crystal	space group	theory	result
Bi₂LaRh₃	P2₁/m, monoclinic	r²SCAN	average Bader volume per La atom 22.0 Å3; average Bader volume per Rh atom 20.2 Å3; average Bader volume per Bi atom 24.5 Å3
Cu₃Mn₂O₄S₄Sr₄	Ibam, orthorhombic	r²SCAN	average Bader volume per Sr atom 16.3 Å3; average Bader volume per Cu atom 13.0 Å3; average Bader volume per Mn atom 9.7 Å3; average Bader volume per O atom 12.9 Å3; average Bader volume per S atom 24.8 Å3
Ag₂PtZn₃	Cmmm, orthorhombic	r²SCAN	average Bader volume per Pt atom 19.9 Å3; average Bader volume per Ag atom 17.4 Å3; average Bader volume per Zn atom 12.0 Å3
LiCaWF8	I-4	r2SCAN+U	average Bader volume per Li atom 3.1 Å3; average Bader volume per Ca atom 11.4 Å3; average Bader volume per W atom 8.9 Å3; average Bader volume per F atom 13.7 Å3
Ga₆Hf₂Mn	C2/m, monoclinic	r²SCAN	average Bader volume per Hf atom 15.7 Å3; average Bader volume per Mn atom 13.1 Å3; average Bader volume per Ga atom 17.6 Å3
Y2Fe5Si4	Fmmm	r²SCAN	average Bader volume per Y atom 15.1 Å3; average Bader volume per Fe atom 14.5 Å3; average Bader volume per Si atom 16.4 Å3
CuRh₄Sn₃Sr₂	P-4m2, tetragonal	r²SCAN	average Bader volume per Sr atom 18.5 Å3; average Bader volume per Rh atom 23.2 Å3; average Bader volume per Cu atom 16.0 Å3; average Bader volume per Sn atom 21.9 Å3
ClLa₄P₂Se	P2/m, monoclinic	r2SCAN+rVV10	average Bader volume per La atom 23.5 Å3; average Bader volume per P atom 31.3 Å3; average Bader volume per Se atom 34.0 Å3; average Bader volume per Cl atom 28.1 Å3
Au₆Ba₂MgSi	R-3m, rhombohedral	r²SCAN	average Bader volume per Ba atom 28.3 Å3; average Bader volume per Mg atom 6.2 Å3; average Bader volume per Au atom 28.4 Å3; average Bader volume per Si atom 11.5 Å3
Hf₅MoN₆	C2/m, monoclinic	r²SCAN	average Bader volume per Hf atom 10.7 Å3; average Bader volume per Mo atom 13.7 Å3; average Bader volume per N atom 11.5 Å3
Ta₃W	Cmmm, orthorhombic	r²SCAN	average Bader volume per Ta atom 17.1 Å3; average Bader volume per W atom 18.4 Å3
BaIn₂Rh₃	P6/mmm, hexagonal	r²SCAN	average Bader volume per Ba atom 25.3 Å3; average Bader volume per Rh atom 21.8 Å3; average Bader volume per In atom 17.7 Å3
C₁₈H₂₂MgO₁₄	P-1, triclinic	r2SCAN+rVV10	average Bader volume per Mg atom 4.6 Å3; average Bader volume per H atom 4.1 Å3; average Bader volume per C atom 8.7 Å3; average Bader volume per O atom 16.0 Å3
AuBa₆N	P-31m, trigonal	r2SCAN+rVV10	average Bader volume per Ba atom 53.7 Å3; average Bader volume per Au atom 56.7 Å3; average Bader volume per N atom 20.7 Å3
As₃PSc₄	Cmmm, orthorhombic	r²SCAN	average Bader volume per Sc atom 10.9 Å3; average Bader volume per As atom 29.5 Å3; average Bader volume per P atom 28.4 Å3
NiAs-type RhTe	-	r²SCAN	average Bader volume per Rh atom 17.1 Å3; average Bader volume per Te atom 22.9 Å3